Computed values

HSE06 gives LaCuZnGe2 (I-4m2) a ΔH_f of -0.58 eV/atom. r2SCAN+rVV10 predicts that TaNbPdSe6 (Cm) has a ΔH_f of -0.80 eV/atom. PET-OMat-S (machine-learned potential) gives LaAg2Pb2 (I4/mmm) a ΔH_f of -0.22 eV/atom. HSE06 gives FrRbMnF5 (Pmmm) a ΔH_f of -2.87 eV/atom. r2SCAN predicts that BaMo2O4 (Imma) has a ΔH_f of -2.08 eV/atom. PET-OMat-S (machine-learned potential) predicts that InGa2Sb3 (Imm2) has a ΔH_f of -0.12 eV/atom. PET-OMat-S (machine-learned potential) gives TaTiCoIn (P4mm) a ΔH_f of -0.11 eV/atom. LDA predicts that GeAsS3 (C2/m) has a ΔH_f of -0.29 eV/atom. SCAN gives LiScPdGe (P-43m) (remark: doubtful: it includes the strain energy of another functional's geometry) a ΔH_f of -0.62 eV/atom. PBEsol predicts that Ti2CoPd3Ge3 (Amm2) has a ΔH_f of -0.52 eV/atom. LDA predicts that WMn2Zn (P4/mmm) has a ΔH_f of 0.08 eV/atom. r2SCAN gives Ga3AlN2P2 (Pm) a ΔH_f of -0.52 eV/atom. WC predicts that Cs2RhI5 (P4/mmm) (remark: doubtful: it includes the strain energy of another functional's geometry) has a ΔH_f of -1.22 eV/atom. PBEsol gives Cu3FePdNi3 (P4mm) a ΔH_f of 0.02 eV/atom. mBEEF predicts that WMoSe4 (Amm2) (remark: doubtful: it includes the strain energy of another functional's geometry) has a ΔH_f of -0.53 eV/atom. RPA@r2SCAN gives YAlSi2 (P-3m1) (remark: doubtful: it includes the strain energy of another functional's geometry) a ΔH_f of -0.47 eV/atom. PBEsol gives In2AlPAs2 (Pm) a ΔH_f of -0.27 eV/atom. LAK predicts that Cr2Os (Fd-3m) (remark: doubtful: it includes the strain energy of another functional's geometry) has a ΔH_f of 0.42 eV/atom. PBEsol predicts that K4Mg2SnSi (Amm2) has a ΔH_f of -0.06 eV/atom. HSE06 predicts that CoNi5Si3 (Amm2) (remark: doubtful: it includes the strain energy of another functional's geometry) has a ΔH_f of -0.46 eV/atom. MACE-MPA-0 (machine-learned potential) predicts that Ca2La2CuAgO8 (Amm2) has a ΔH_f of -2.23 eV/atom. MACE-MPA-0 (machine-learned potential) predicts that Cd2GeTe4 (I-42m) has a ΔH_f of -0.28 eV/atom. PBEsol predicts that TiWAl10 (P312) has a ΔH_f of -0.17 eV/atom. PBEsol gives Rb3KIn4Sb4H4 (R3m) a ΔH_f of -0.27 eV/atom.